Calculated properties

- In5Bi3S12 (C2/m), manganese substituting for indium, site 4i at 0.4 0 0.01: r2SCAN with HSE06 band edges number of unpaired electrons (q = +5) 3
- ilmenite magnesium titanate, nitrogen substituting for oxygen: r2SCAN with HSE06 band edges number of unpaired electrons (q = +3) 0.00, number of unpaired electrons (q = +1) 0.00, number of unpaired electrons (q = 0) 1, number of unpaired electrons (q = -1) 0.00
- Al3O3N (R-3m), carbon substituting for oxygen: r2SCAN with HSE06 band edges (remark: further charges may be stable) number of unpaired electrons (q = -2) 0.00
- AlICl6 (P21), beryllium substituting for aluminum: r2SCAN+rVV10 with HSE06 band edges (remark: further charges may be stable) number of unpaired electrons (q = 0) 1, number of unpaired electrons (q = -1) 0.00
- Na2PbI4 (Cmmm), Te on I's site, site 4g at 0.24 0 0: r2SCAN+rVV10 with HSE06 band edges number of unpaired electrons (q = 0) 1, number of unpaired electrons (q = -1) 0.00
- Cu2CdSiS4 (Pmn21), Ni on Cu's site: r2SCAN with HSE06 band edges number of unpaired electrons (q = +1) 2, number of unpaired electrons (q = 0) 1, number of unpaired electrons (q = -1) 0.00
- ordered Mg0.25Hg0.25Cd0.5S (I-42m), europium substituting for mercury: r2SCAN+rVV10 with HSE06 band edges number of unpaired electrons (q = +1) 6, number of unpaired electrons (q = 0) 7
- Zr3Ca2O8 (C2/m), zirconium monovacancy, site 2a at 0 0 0: r2SCAN with HSE06 band edges number of unpaired electrons (q = -1) 1, number of unpaired electrons (q = -2) 0.00, number of unpaired electrons (q = -3) 1, number of unpaired electrons (q = -4) 0.00
- Ba2GeSb4S10 (P42/mbc), europium substituting for antimony, site 8h at 0.04 0.84 0: r2SCAN+rVV10 with HSE06 band edges number of unpaired electrons (q = 0) 6, number of unpaired electrons (q = -1) 7
- smithsonite (zinc carbonate), fluorine substituting for oxygen: r2SCAN with HSE06 band edges number of unpaired electrons (q = +1) 0.00, number of unpaired electrons (q = 0) 1, number of unpaired electrons (q = -1) 0.00
- cubic ceria, nitrogen substituting for oxygen: r2SCAN with HSE06 band edges number of unpaired electrons (q = +3) 0.00, number of unpaired electrons (q = +2) 1, number of unpaired electrons (q = +1) 0.00, number of unpaired electrons (q = -1) 0.00
- Sc2BaSi3O10 (P21/m), aluminum substituting for silicon, site 2e at 0.43 0.25 0.01: r2SCAN with HSE06 band edges (remark: further charges may be stable) number of unpaired electrons (q = 0) 1, number of unpaired electrons (q = -1) 0.00